Q: What does r²SCAN give for vanadium replacing aluminum in InAlP2 in #115?
A: The number of unpaired spins in charge state +1 is 1, the number of unpaired spins in charge state 0 is 2, the number of unpaired spins in charge state -1 is 3, the μ_V in the PAW sphere at defect charge state q = +1 is 1.23 μ_B, the μ_V in the PAW sphere at defect charge state q = 0 is 1.86 μ_B and the μ_V in the PAW sphere at defect charge state q = -1 is 2.35 μ_B.

Q: What does DD-PBE0 on HSE06 geometries give for indium replacing zinc complexed with nitrogen replacing oxygen (In_{Zn}–N_{O}) in B4 zinc oxide (charge +1, spin 1/2, about C1 symmetry, nucleus: Zn with 3 O at 1.95 to 1.99 Å and 1 N at 1.99 Å, 1.99 Å from the atom with the most spin) (remark: the isotropic part lacks core polarization)?
A: The ⁶⁷Zn Fermi contact parameter a is -14.1 MHz and the ⁶⁷Zn anisotropic hyperfine constant b (A∥ = a + 2b) is 3.77 MHz.

Q: What does HSE06 on r2SCAN geometries give for a Zn atom (neighbours O at 1.93, 2.01 and 2.06 Å; H at 1.89 Å; nearest metal In at 2.79 Å; 1.77 Å from the defect) at an O vacancy holding one H (charge 0; as H on metal; the missing O was bonded to 3 In and 1 Zn; nearest metals Zn at 1.8 Å, In at 1.9 Å, In at 2.3 Å, In at 2.3 Å and Ga at 3.5 Å) in amorphous InGaZnO4 (remark: not checked against measurements; a learned potential made the glass; it may ionize in a larger cell; the isotropic part lacks core polarization; this form is never the stable one in HSE06)?
A: The ⁶⁷Zn isotropic hyperfine parameter A_iso is 106 MHz, the principal ⁶⁷Zn hyperfine coupling constant of smallest magnitude is 99.0 MHz, the principal value of A(⁶⁷Zn) with the second-largest magnitude is 102 MHz and the ⁶⁷Zn hyperfine principal value (largest in magnitude) is 118 MHz.

Task: estimate the r2SCAN+rVV10 result for a 3-atom Mn cluster on bare Ta-terminated θ-TaN(0001) (best structure from the search, no reaction with the substrate) (remark: this method missed its lab check; the program warned about an electronic state; the slab's magnetism may be an artefact).
Answer: island binding energy per atom with respect to well-separated adatoms (> 0 if bound) 0.04 eV, detachment energy of one atom to an isolated adatom 0.72 eV and energy released per atom on forming the adsorbed cluster from free gas-phase atoms (positive if exothermic) 3.65 eV

Task: estimate the HSE06 on r2SCAN+rVV10 geometries result for polar orthorhombic (Pca21) ZrO2 with La on 6.25% of the cation sites and W on 3.12% of the cation sites (stress-free, one quasi-random Zr29La2WO64 cell, uniform polarization reversal through the tetragonal structure).
Answer: calculated band gap (at the transition state) 4.39 eV

Task: estimate the HSE result for a P vacancy near the interface of Al2O3 on InP(001) with In surface termination (2.0 Å into InP from interface 1 (cation-terminated top (001) face of InP, in contact with Al2O3)) (remark: one site in one model; includes a wider rearrangement of the stack; this method missed its lab check).
Answer: E(+1/0) − EV, with EV of InP 1.20 eV and E(0/-1) − EV, with EV of InP 1.26 eV

Q: What does HSE give for lead replacing zinc (Pb_{Zn}) in cubic zinc selenide (remark: a further charge may be stable)?
A: The most positive thermodynamically stable charge state is 2 e and the lowest charge state that is stable is 0.00 e.

Q: What does PBEsol on r2SCAN geometries give for the recoil ejection of SiH from the surface of 2×1 reconstructed Si0.5Ge0.5(100) surface, each dimer atom bearing one H, with O added at a density of 0.8 per square nanometre (kick along the outward normal to the group SiH as a whole, which has 1 Si-Si, 1 Si-Ge and 1 Si-O bonds to the surface and whose Si lies 1.38 Å below the highest atom, 1.22 nm² cell at 0 K) (remark: not checked against measurements)?
A: The rigid separation energy of neutral SiH from the surface (no atoms relaxed) is 8.11 eV.

Q: What does HSE06 on r2SCAN geometries give for an O atom (bonded to 3 Ga and 1 Zn; to 3 Ga without the defect; 3.63 Å from the defect) at an O vacancy (charge +2; the missing O was bonded to 3 Ga; nearest metals Ga at 1.8 Å, Ga at 1.9 Å, Ga at 2.6 Å, Ga at 3.2 Å and Ga at 3.3 Å) in amorphous Ga-Zn oxide (Ga:Zn = 5:1) (remark: such values missed their lab check; a learned potential made the glass; includes a lasting rearrangement of the glass)?
A: The ¹⁷O quadrupole coupling constant (C_Q) is 2.30 MHz.

Q: What does DD-RSH-CAM give for platinum replacing niobium (Pt_{Nb}) in B-niobium pentoxide in #15 (remark: this charge state isn't settled)?
A: The distance between Pt and its nearest neighbor O in the +3 charge state is 1.84 Å and the displacement of Pt from the lattice site in charge state +3 is 0.33 Å.

Task: estimate the r2SCAN+rVV10 result for a surface Ru atom (bonded to 9 Ru, and to Br of the adsorbate; 1.2 Å below the adsorbate-free surface's top heavy atom; one of 3 alike) beside intact adsorbed SiBr4 on Ru(0001) surface with a 1/4 ML p(2×2) oxygen adlayer in hcp hollow sites (areal coverage of 0.99 per square nanometer) (remark: at best metastable, as a reacted form is lower).
Answer: minimum bond distance r_min(Ru–Ru) 2.59 Å, largest bonded Ru–Ru distance 2.74 Å and bond length between surface Ru and adsorbate Br 2.78 Å

Task: estimate the r²SCAN result for titanium replacing silicon (Ti_{Si}) in nickel disilicide in #225.
Answer: Ti Bader charge 1.42 e, atomic magnetic moment of titanium 0 μ_B, relaxation volume 3.9 Å³, closest Ti-Ni contact 2.41 Å and closest Ti-Si contact 2.69 Å

Q: What does BEEF-vdW on rev-vdW-DF2 geometries give for an ordered monolayer of the carboxylic acid C7H5F9O2 (R-COOH → RCOO* + H*, R = 1H,1H,2H,2H-perfluorohexyl, H* on a surface anion) on clean GaN(10-10) (molecular coverage 2.43 nm⁻², 2 per periodic cell) (remark: not checked against measurements)?
A: The reaction energy per molecule relative to the uncoated surface and gas-phase molecules (negative = favorable) is -3.67 eV.

Task: estimate the G0W0@r2SCAN + r2SCAN relaxation energies result for sulfur replacing oxygen (S_{O}) in normal spinel magnesium aluminate (remark: an unsure finite-size correction; the host's gap may be too narrow; not converged with the cell's size; not checked against measurements).
Answer: (+4/+2) transition level above the valence band 1.73 eV

Task: estimate the HSE result for a Si atom (bonded to 1 F at 1.57 Å and 3 O at 1.60 to 1.61 Å; bonded to the added F; 5.6 Å into the amorphous SiO2 from the other interface) at an O vacancy with added F (charge +1; 5.7 Å into the amorphous SiO2 from the interface) in a stack of amorphous InGaZnO4 with an amorphous SiO2 overlayer (remark: one small model of the interface).
Answer: IAO-derived net atomic charge q(Si) in the ground state 1.91 e

Task: estimate the r2SCAN-D4//ωB97X-D3(BJ) result for the gas-phase ion-pair formation e⁻ + B(iPr)3 → B(iPr)2⁺ + iPr⁻ + e⁻ (remark: not checked against measurements).
Answer: thermodynamic energy threshold E_thr at 0 K 9.88 eV